First-principles data

crystal & symmetry & system & method & result \\
\hline
LiO2 & Pa-3 & (001) surface, 4.8 Å film & r2SCAN meta-GGA & average nearest-neighbor distance ⟨dNN⟩ 1.543 Å; vertical distance between the film's topmost and bottommost nuclei 2.252 Å \\
CaLa2Ru & C2/m & (100) surface, 18.8 Å film & r2SCAN meta-GGA & surface energy γ 0.44 J/m^2 \\